We ran DFT (PBEsol) on IrPtTe$_{6}$ (iridium platinum telluride) (space group R-3) and found that its density of states within about 0.4 eV of the Fermi level is 0.391 states/eV per atom.
When Ag2Cu2TeO6 (space group C2/m) is calculated with DFT (r2SCAN) (remark: not the ground state), the largest spin moment on one atom is 0.669 μB.
When HfZrSeO$_{5}$ (space group Pm) is calculated with rev-vdW-DF2, the volume is 13 Å³/atom.
We ran DFT (PBEsol) on the neutral point defect Vac$_{V}$ in intermetallic VFe$_{4}$Al$_{3}$ (space group P4/mmm) (vs. pure elements, 32 atoms/cell) and found that its formation energy is 4.4 eV.
We ran r2SCAN+rVV10 on the (0001) surface of intermetallic Sc$_{4}$Co$_{2}$Cu (space group R-3m) (21.1 Å thick) and found that its density of states within about 0.2 eV of the Fermi level is 0.701 states/eV per atom.
When intermetallic HgSnBi$_{2}$ (space group Fm-3m) is calculated with WC (remark: doubtful), the density of states within about 0.2 eV of the Fermi level is 0.654 states/eV per atom and the mean Fermi velocity is 8.206 10⁵ m/s.
When 1T-NbSe$_{2}$ (space group P-3m1) is calculated with optB88-vdW, the density of states within about 0.4 eV of the Fermi level is 0.564 states/eV per atom.
When the (010) surface of ordered AlAs$_{0.5}$Sb$_{0.5}$ (space group R-3m) (3.8 Å thick) is calculated with optB88-vdW (remark: doubtful), the density of states within about 0.2 eV of the Fermi level is 0.178 states/eV per atom.
We ran PET-MAD-S 1.6 (machine-learned potential) on In8AlGaP6Sb4 (space group C2) and found that its volume is 28 Å³/atom.
When CoHfF$_{6}$ (cobalt hafnium fluoride) (space group Fm-3m) is calculated with PBEsol+DMFT, the largest lasting moment of a d shell in the paramagnet is 2.923 μB and the largest instantaneous moment of a d shell is 2.937 μB.
We ran DFT (r2SCAN) on the (110) surface of intermetallic Pt$_{5}$Ni$_{4}$ (space group I4/mmm) (17.0 Å thick) and found that its density of states within about 0.2 eV of the Fermi level is 1.072 states/eV per atom, its spin polarisation near the Fermi level is -65.47 % and its largest spin moment on one atom is 1.049 μB.
We ran PET-OMat-S (machine-learned potential) on ScInMnSe3 (space group Cmcm) (remark: not the ground state) and found that its bulk modulus is 27 GPa.
We ran HISS on intermetallic Pt$_{3}$Cu$_{4}$Sn (space group P-1) and found that its density of states within about 0.4 eV of the Fermi level is 0.217 states/eV per atom.
We ran DFT (PBEsol) on the neutral point defect H$_{i}$ in Ba$_{4}$SbS$_{2}$ (space group P2$_{1}$/m) (supercell size: 28 atoms) and found that its density of states within about 0.4 eV of the Fermi level is 0.480 states/eV per atom.
We ran HISS on a film, in (100) orientation, of CaAl$_{2}$Se$_{4}$ (calcium aluminum selenide) (roughly 7 angstroms thick, using the ordered phase's crystallographic axes) and found that its computed smallest direct gap is 4.364 eV.
We ran mBEEF on a neutral C vacancy (next to 4 Hf and 2 Zr) in Hf3ZrC4 (space group Pm-3m) (32-atom cell, from the pure elements) (remark: doubtful: it includes the strain energy of another functional's geometry) and found that its formation energy is 1.3 eV.
We ran DFT (PBEsol) on intermetallic Ir$_{4}$Co (space group I4/m) and found that its lattice constant a is 5.958 Å, its lattice constant c is 3.765 Å, its density is 20.57 g/cm³, its mean distance to the nearest neighbour is 2.646 Å and its shortest distance between two atoms is 2.643 Å.
When the (010) surface of Fe$_{5}$As (iron arsenide) (space group Cmmm) (17.8 Å thick) is calculated with DFT (PBEsol), the work function is 5.1 eV.
We ran DFT (PBEsol) on intermetallic FePt$_{3}$Ni$_{3}$ (space group R3m) and found that its formation energy is 0.0 eV/atom.
When Ir$_{4}$InSe$_{8}$ (iridium indium selenide) (space group F-43m) is calculated with PET-MAD-S 1.6 (machine-learned potential), the longitudinal speed of sound in a polycrystal is 3.329 km/s, the transverse speed of sound in a polycrystal is 1.772 km/s and the elastic Debye temperature is 206.2 K.
We ran DFT (PBEsol) on the point defect Li$_{Fe}$ in B2 CoFe (1 of 16 replaced) and found that its density of states within about 0.4 eV of the Fermi level is 0.723 states/eV per atom, its spin polarisation near the Fermi level is -56.15 %, its net spin moment of the cell is 68.1 μB and its largest spin moment on one atom is 2.747 μB.
When Ta$_{2}$Si (tantalum silicide) (space group Pnma) is calculated with DFT (r2SCAN), the density of states within about 0.4 eV of the Fermi level is 0.331 states/eV per atom.
When SrPdZnGe2 (space group I-4m2) is calculated with r2SCAN+rVV10, the density of states within about 0.4 eV of the Fermi level is 0.312 states/eV per atom.
When the (001) surface of intermetallic Pd$_{8}$AuIn$_{2}$ (space group C2/m) (18.1 Å thick) is calculated with DFT (r2SCAN), the surface energy is 1.5 J/m2.